Simulation summary

According to transition-state theory on HSE06-D3(BJ)//r2SCAN+rVV10, the reaction O-H* + (O)2WF4* → (O)3WF3* + HF (later ligand exchange; following O-H* + WF6 → O-WF5* + HF and then O-H* + O-WF5* → (O)2WF4* + HF; the grafted W is bonded to two O of the surface) on amorphous SiO₂ with a surface OH concentration of 4.1 per nm² (1.45 nm² supercell) (remark: r2SCAN+rVV10 missed its lab check on barriers; a higher saddle may lie on the way; may be largely strain; one patch of a glass that a learned potential made) has a base-10 logarithm of the barrier-crossing rate constant in s⁻¹ at 100 °C of -16.7, a base-10 logarithm of the barrier-crossing rate constant in s⁻¹ at 200 °C of -10.6, a base-10 logarithm of the barrier-crossing rate constant in s⁻¹ at 300 °C of -6.7 and a base-10 logarithm of the barrier-crossing rate constant in s⁻¹ at 400 °C of -4.0.
According to transition-state theory on RPBE//r2SCAN+rVV10, the reaction AsH2C(CH3)3(g) → AsHC(CH3)3* + H* (dissociative adsorption) at two bonded surface atoms (bare Si and bare Si) on H-terminated Si(110) except at the reaction site (1.25 nm² supercell) (remark: r2SCAN+rVV10 missed its lab check on barriers) has a log10(k/s⁻¹) from the adsorbed state at 400 °C of 10.4.
According to transition-state theory on r2SCAN+rVV10, the reaction H* + H* → H2(g) (recombinative desorption) at the two atoms of one dimer (Si-H and Si-H) on Si(001)-2×1 surface with a single subsurface P atom beneath the reactive site, otherwise clean (2.36 nm² supercell) (remark: this method missed its lab check on barriers) has a base-10 logarithm of the barrier-crossing rate constant in s⁻¹ at 400 °C of -5.8, a base-10 logarithm of the barrier-crossing rate constant in s⁻¹ at 600 °C of -1.3, a base-10 logarithm of the barrier-crossing rate constant in s⁻¹ at 800 °C of 1.4 and a base-10 logarithm of the barrier-crossing rate constant in s⁻¹ at 1000 °C of 3.4.
According to transition-state theory on HSE06-D3(BJ)//r2SCAN+rVV10, the etch step (*Ge)2(*GeH)GeH + HF(g) + H2O(g) → (*Ge)2GeHF + *GeH2 + H2O(g) (HF breaking the Ge-Ge dimer bond, with H2O as the proton's relay) on Ge(100)-(2×1):H with one H per dimer atom (cell area 1.28 nm²) (remark: r2SCAN+rVV10 missed its lab check on barriers) has a log10(k/s⁻¹) for barrier crossing from the adsorbed state at 25 °C of -13.6, a log10(k/s⁻¹) for barrier crossing from the adsorbed state at 250 °C of -2.7 and a log10(k/s⁻¹) for barrier crossing from the adsorbed state at 600 °C of 3.0.